Formula, Symmetry, System, Functional, Remark, Result
pristine Mo(110) surface, -, "reaction MoF6 → MoF5* + F* (dissociative adsorption), 1.12 nm² supercell", r2SCAN+rVV10, a structure isn't fully relaxed; other bonds change too; the saddle covers only a later part of the step, "ZPE correction to the apparent activation barrier, measured from the separated reactants -0.02 eV"
*CH2CH → *C2H2 + *H over Rh(211), -, -, harmonic transition-state theory on r2SCAN+rVV10//rev-vdW-DF2, the same calculation in rev-vdW-DF2 missed its lab check on barriers; the slab's lower magnetic state isn't used, "200 °C forward rate constant, log10(k/s⁻¹) 11.9; 300 °C forward rate constant, log10(k/s⁻¹) 12.1; 400 °C forward rate constant, log10(k/s⁻¹) 12.1; common logarithm of the rate constant of the back reaction in s⁻¹ per site, at 300 °C and unit coverages 5.6"
amorphous SiO2 surface with an OH density of 4.1 nm⁻², -, "reaction O-H* + Hf(MeCp)2Me(OMe) → O-Hf(MeCp)2(OMe)* + CH4 (Hf(MeCp)2Me(OMe) = methoxo(methyl)bis(methylcyclopentadienyl)hafnium) at a full inhibitor layer of trimethoxy(propyl)silane (bound by Si(nPr)(OMe)3 + H* → SiC5H13O2* + CH4O; 2.8 per nm²), 1.45 nm² supercell, gas pressure 10 Pa", transition-state theory on r2SCAN+rVV10, "not checked against measurements; a structure isn't fully relaxed; from a constrained structure, not a true saddle; one patch of a glass that a learned potential made; the slab has a lower form; with estimated vibrations", "log10 of the attempt frequency for reaction from the adsorbed state in s⁻¹ at 250 °C 11.2; log10 of the first-order rate constant for reaction of the adsorbed species, in s⁻¹, at 250 °C -27.9"
zinc-blende carborundum, -, "point defect Sb_C, charge state +1, free-carrier scattering neglected, defect concentration 1 × 10²⁰ cm⁻³, T = 300 K, RTA", PBEsol (partly with r2SCAN force constants) + T-matrix and Boltzmann transport, the same calculation in r2SCAN missed its lab check on dopants that give free carriers; the defect's scattering is probably a little low; may not be converged in the phonon mesh, cut-off frequency below which phonon modes account for 50% of the lattice heat conduction 2.9 THz; phonon MFP Λ at κ_cum/κ_L = 50% 240 nm
an isolated pair of neutral Na and In atoms, -, "lowest electronic state found, head-on collision, by centre-of-mass energy", scalar-relativistic CCSD(T), not checked against measurements, minimum interatomic separation R_min in a collision at 1 eV 2.192 Å; minimum interatomic separation R_min in a collision at 3 eV 1.923 Å; minimum interatomic separation R_min in a collision at 10 eV 1.560 Å; minimum interatomic separation R_min in a collision at 30 eV 1.268 Å; minimum interatomic separation R_min in a collision at 100 eV 0.994 Å; minimum interatomic separation R_min in a collision at 300 eV 0.742 Å
Si3Ge (P-4m2) with Sn on 6.25% of the Ge sites (7.5×10²⁰ cm⁻³), -, "ordered alloy, periodic array of neutral dopants, at the undoped r2SCAN lattice, no spin-orbit coupling", HSE06 on r2SCAN geometries, not checked against measurements, "electron–dopant coupling strength (RMS matrix element × cell volume, Δk = 0.57 Å⁻¹, 0.21 eV from the CB edge) 5 eV Å³"
complexation reaction [CeF2(H2O)6]⁺ + F⁻ → [CeF3(H2O)3] + 3 H2O in water, -, -, ωB97M-V/SMD//B3LYP-D4 with 12 explicit outer waters, this method missed its lab check; the method's mean absolute error on like measurements is 1.8 log units, common logarithm of the equilibrium binding constant at 25 °C -5.5; standard Gibbs free energy of reaction at 25 °C 31.6 kJ mol⁻¹
Ru substituting for Ti in amorphous Ti42C17N41, -, arithmetic mean over sites, PBEsol on r2SCAN geometries, not checked against measurements; a learned potential made the glass, substitution energy with bulk Ru and bulk Ti as reference states 3.75 eV
interstitial fluorine in amorphous indium gallium zinc oxide (In:Ga:Zn = 2:3:1), -, "site occupied as fluoride at defect charge -1, F bound 1.88 Å from Ga and 1.97 Å from Zn, electron chemical potential at the CBM, ½F2 reference state", HSE06 (relaxed in HSE06), a learned potential made the glass; not checked against measurements; one site in one model; includes a lasting rearrangement of the glass, energy required to form the defect in charge state -1 -2.53 eV
"Si(100)-(2×1), with one H on each dimer atom", -, "etch step H2O2(g) → H2O (near the surface, with no covalent bond to it) + O (on the site's own Si and its neighbour Si), with the surface's Si-Si parted (the first reaction of H2O2 near the Si-H end group's bond of (*Si)2(*SiH)SiH), 1.18 nm² cell", transition-state theory on r2SCAN+rVV10, this method missed its lab check on barriers; another bond may react more easily, "log10 of the rate of passing over the activation barrier in s⁻¹ per available site, gas reactant at 1 Torr, 25 °C -6.8; log10 of the rate of passing over the activation barrier in s⁻¹ per available site, gas reactant at 1 Torr, 250 °C -2.8; log10 of the rate of passing over the activation barrier in s⁻¹ per available site, gas reactant at 1 Torr, 600 °C -0.4; log10 k_ads→TS (s⁻¹) at 25 °C, adsorbed state as reactant -1.1; log10 k_ads→TS (s⁻¹) at 250 °C, adsorbed state as reactant 4.7; log10 k_ads→TS (s⁻¹) at 600 °C, adsorbed state as reactant 7.8"
Al4Ca, I4/mmm, point defect Ca_i, r2SCAN + dilute-defect thermodynamics, not checked against measurements, "effective energy of formation of the defect at low temperature, stoichiometric crystal 3.85 eV"
"fluorinated α-Al2O3(0001), with 10.2 F per nm²", -, "reaction AlCl3* → Al vacancy + AlCl3(g) at a top Al atom (originally bonded to 3 F and 3 O), in a rebuilt form of the surface, 1.37 nm² cell", HSE06-D3(BJ)//r2SCAN+rVV10, "not checked against measurements; a state may be metastable; the starting site has a lower form; the surface has many rebuilt forms, and lower ones may exist", E_des(etch product) 4.47 eV
Al3Ni, Pnma, "interstitial Al, having pushed one Ni off its site", PBEsol + defect scattering theory, "not checked against measurements; less reliable, as a host atom has left its site", "average residual resistivity per at.% over crystal directions, dilute limit 18.5 μΩ cm per at.%"
asymmetric 61.9° grain boundary (1 -5 5)/(-7 -1 1) (Σ17) in bcc Nb, -, -, r2SCAN meta-GGA, may depend on the cell's size, "excess volume divided by interface area, δV 0.14 Å; nearest-neighbor Nb-Nb distance (shortest) 2.51 Å"
amorphous indium gallium zinc oxide with an atomic ratio of In:Ga:Zn = 3:1:2, -, "In atom (bonded to 6 O; to 5 O without the defect; 3.74 Å from the defect) at an O vacancy (charge 0; the missing O was bonded to 3 In and 1 Zn; nearest metals Zn at 1.6 Å, In at 1.9 Å, In at 2.5 Å, In at 2.9 Å and In at 3.1 Å)", HSE06 on r2SCAN geometries, "such values missed their lab check, which had only other elements; a learned potential made the glass; it may ionize in a larger cell", ¹¹⁵In quadrupolar coupling constant C_Q -337 MHz
β-Si3N4(0001) terminated with 6.0 NH2/nm² and 6.0 NH/nm², -, "etch step (*N)2(*NH)SiF + H2(g) → (*N)2SiHF···*NH2 (H2 adding across the Si-N back bond (to *NH)), 1.50 nm² supercell", r2SCAN+rVV10, -, net Bader charge on the reacting Si atom at the saddle point 3.22 e; net Bader charge on the reacting N atom at the saddle point -1.88 e
Ru substituting for Ta in amorphous Ir45Ta55, -, arithmetic mean over sites, r2SCAN meta-GGA, not checked against measurements; a learned potential made the glass; only 2 sites gave a value, substitution energy with bulk Ru and bulk Ta as reference states -0.20 eV
Cl-passivated Si(001)-2×1, -, "reaction BH3(g) + Cl* → BH2* + HCl(g) (exchange with a surface group; the two bonds swap partners) at a surface Ge atom next to Si, cell area 2.36 nm²", rev-vdW-DF2//r2SCAN+rVV10, not checked against measurements, adsorption energy E_ads of the reactant (negative = exothermic) -0.33 eV; ΔE_rxn (separated reactants → separated products) 0.35 eV; reaction energy from isolated reactants to adsorbed products (before desorption) -0.11 eV; E_des of the gas-phase product 0.46 eV
the gas-phase reaction HfCl3(NCO) → HfCl3 + NCO, -, -, PBE0-D3(BJ), -, "d_reactant(Hf-N), leaving ligand 1.988 Å; Wiberg-Mayer bond order to the leaving group (total) 0.92; relaxed force constant of the cleaved bond, before cleavage 354 N/m; Q_Bader(L), L = leaving ligand, reactant geometry -0.64 e; electronic bond dissociation energy without fragment relaxation 548 kJ mol⁻¹"
SiO2/Si3N4, -, N atom (bonded to 4 Si at 1.76 to 1.98 Å; 1.9 Å from the defect's centre; 3.5 Å into the amorphous Si3N4 from the interface) at a Si dangling bond (backed by two N and one O) (charge +1; 1.9 Å into the amorphous Si3N4 from the interface) in a stack, PBEsol ΔSCF on HSE06 geometries, atoms' shifts narrowly missed their lab check; one small model of the interface, "N 1s binding energy shift relative to the average inside the defect-free amorphous Si3N4 2.00 eV; N 1s initial-state shift with respect to the average binding energy in the interior of the amorphous Si3N4 without the defect 2.27 eV; ΔBE(N 1s), final-state component, w.r.t. avg. BE inside defect-free a-Si3N4 -0.27 eV"
ZB indium monophosphide, -, "point defect Ag_In, net charge -2 per defect, number density 1 x 10^20/cm^3, scattering by free charge carriers excluded", r2SCAN + T-matrix and Boltzmann transport, this method missed its lab check on dopants that give free carriers; the defect's scattering is probably a little low; the change in the bonds probably reaches beyond the atoms calculated, κ_L reduction at 300 K 52 %; increase in thermal resistivity at 300 K 17 m K/kW
wurtzite aluminium nitride, P6_3mc, "(O_N + V_Al) complex, minimum-energy configuration at every charge state", HSE06 hybrid DFT, not checked against measurements, "Ω_rel for q = -2 with E_F at the valence-band maximum 3.7 Å3; relaxation volume of the defect with charge -2, electron chemical potential at the CBM -10.3 Å3; change in formation energy per unit tensile biaxial strain in the (001) plane for charge state -2 with the Fermi level at the valence band maximum -336 meV/%; strain sensitivity of the defect formation energy under [100] uniaxial tensile stress, signed minimum over orientations (q = -2, Fermi level at VBM) -125 meV/%; formation energy change per unit tensile strain under [100] uniaxial stress, highest value over orientations, q = -2, E_F at the valence band maximum -108 meV/%"
"Sn-substituted GaAs (F-43m, 3.12% Sn occupancy on the Ga site, 6.9×10²⁰ cm⁻³)", -, "periodic dopants in the neutral charge state, lattice vectors of the r2SCAN-relaxed undoped host, spin-orbit effects omitted", TASK on r2SCAN geometries, not checked against measurements, spectral weight of the unfolded band at the Fermi surface 63 %; Sn character of the band at the Fermi surface 14 %; wavefunction weight of the undoped band on the replaced atom at k_F 1.9 %
amorphous In-Ga oxide (In:Ga = 1:1), -, "O atom (bonded to 3 Ga; 3.75 Å from the defect) at interstitial H (charge -1; as a hydroxyl; nearest metals Ga at 2.4 Å, Ga at 2.5 Å, Ga at 2.5 Å, Ga at 2.8 Å and In at 2.9 Å)", r2SCAN meta-GGA, "such values missed their lab check; a learned potential made the glass; it may ionize in a larger cell; metals trap two of the electrons, and in HSE06 such forms are almost never as stable as charge +1; includes a lasting rearrangement of the glass", ¹⁷O NMR quadrupolar coupling parameter C_Q 4.65 MHz; EFG asymmetry parameter η 0.42
amorphous indium gallium zinc oxide with an atomic ratio of In:Ga:Zn = 1:3:2, -, "Ga atom (neighbours O at 1.89, 1.90, 1.98 and 2.08 Å; H at 1.83 Å; nearest metal Zn at 2.87 Å; 1.76 Å from the defect) at an O vacancy holding one H (charge -1; as H on metal; the missing O was bonded to 2 In and 1 Ga; nearest metals Ga at 1.8 Å, In at 1.8 Å, In at 2.0 Å, Ga at 3.2 Å and Ga at 3.2 Å)", LAK ΔSCF on r2SCAN geometries, "not checked against measurements; a learned potential made the glass; it may ionize in a larger cell; metals trap two of the electrons, and in HSE06 such forms are almost never as stable as charge +1; without the cell's charged background, about 0.2 eV higher per unit of positive charge", Ga 2p binding energy relative to the average for gallium in the defect-free film -0.03 eV
OH⁻-induced Si–Si cleavage of SiH2(OH)-SiF3 in water (cluster model for Si), -, "plus 3 explicit H2O, etchant conc. 1 M, proceeding directly with no adduct on a path other than the lowest found", LC-ωPBE-D3(BJ)/SMD//B3LYP-D4, this method missed its lab check, activation free energy at 25 °C (largest rise from the reactants or any earlier minimum) 54.2 kJ mol⁻¹
initially unpassivated aluminum (111) surface with oxygen adsorbed to an areal density of 3.6 atoms/nm², -, "removal of one surface atom as Al(g), 0.83 nm² supercell", r2SCAN+rVV10, not checked against measurements; an upper bound, "removal energy at the easiest site found, with any ligands taken from the surface 4.91 eV"
"SiC (polytype 3C, space group F-43m, dopant P, Si-site dopant occupancy 6.25%, concentration 3.0×10²¹ cm⁻³)", -, "periodic dopants in the neutral charge state, lattice vectors of the r2SCAN-relaxed undoped host, spin-orbit effects omitted", TASK on r2SCAN geometries, the same calculation in HSE06 missed its lab check, calculated energy gap change of the dopant-free host with an equal number of excess electrons in a homogeneous neutralizing background -0.087 eV; optical effective mass of the undoped host with the same number of electrons added in a jellium background 0.382 m0; bare plasma frequency ω_p of the dopant-free host with equally many electrons in jellium 3.30 eV
the reaction SiHOH* → OH* + SiH* on Si-terminated tetragonal WSi2(112), -, -, harmonic transition-state theory on rev-vdW-DF2, this method missed its lab check on barriers; a lower minimum than the products' lies just after the saddle, "common logarithm of the rate constant of the back reaction in s⁻¹ per site, at 300 °C and unit coverages 6.6"
free-standing (001) slab of polar orthorhombic (Pca21) Hf0.5Zr0.5O2 with 6 cation layers, -, "after uptake of 1 HF on each of the two surfaces of a 26 Å² cell, polar axis [001], Hf and Zr occupying alternate planes, face polarity assigned from the original cut", r2SCAN+rVV10, "not checked against measurements; the film left that phase as it relaxed, and what it became depends on the search", average bond length of OH coordinated to 2 cations on the negatively polarized surface 2.10 Å; ⟨q_Bader⟩ for OH coordinated by 2 cations on the negative polar face -0.64 e
first transition state in the aqueous oxidation of the Ge-Ge bond of Ge(OH)3-GeH3 (a cluster model of germanium) by peracetic acid, -, "3 further explicit waters, etchant at 1 mol/L, multistep oxidation; at this point: Ge-O forms", ωB97M-V/SMD//B3LYP-D4, -, "Wiberg bond order between the central Ge and the leaving Ge 0.91; q_IAO(central Ge) 1.33 e; intrinsic atomic orbital (IAO) charge of the departing germanium 0.28 e; WBI(Ge–O, forming) 0.13"
Cu2O(100) with 5.6 bridging OH per nm² (a model of copper's native oxide), -, "butanal adsorbed, 1.43 nm² cell", transition-state theory on rev-vdW-DF2//r2SCAN+rVV10, not checked against measurements, activation energy of non-dissociative desorption at 250 °C (Arrhenius) 0.52 eV; common logarithm of k_des in s⁻¹ for the molecularly adsorbed species leaving intact at 150 °C 10.6; common logarithm of k_des in s⁻¹ for the molecularly adsorbed species leaving intact at 250 °C 11.8; common logarithm of k_des in s⁻¹ for the molecularly adsorbed species leaving intact at 350 °C 12.6; common logarithm of k_des in s⁻¹ for the molecularly adsorbed species leaving intact at 450 °C 13.1